When Nb at the Ta position in Ta-V-Mo compound TaVMo6 (space group #123) (site fraction 1/4) is calculated with r2SCAN, the density of states N(E) averaged over approximately E_F ± 0.4 eV is 0.501 states/eV per atom.

We ran AM05 on Re at the Si position in beta1-trinickel silicide (site fraction 1/8) and found that its density of states N(E) averaged over approximately E_F ± 0.4 eV is 0.652 states/eV per atom.

We ran r2SCAN on Sc3RuRh2Ga3 (space group P-62m) and found that its density of states N(E) averaged over approximately E_F ± 0.4 eV is 0.683 states/eV per atom.

We ran HSE06 on MgY3Cu8 (space group Cm) and found that its density of states N(E) averaged over approximately E_F ± 0.4 eV is 0.468 states/eV per atom.